Compound & Space group & System & Method & Remark & E$_{a}$,eff for Hf_i-mediated diffusion along [001] at 300 °C (formation + migration) [eV] \\
\hline
Hf2Si & I4/mcm & 0.2 at.% excess Hf & PBEsol + dilute-defect thermodynamics & the same calculation in r2SCAN missed its lab check on diffusion in compounds; a lower path may exist & 6.55 \\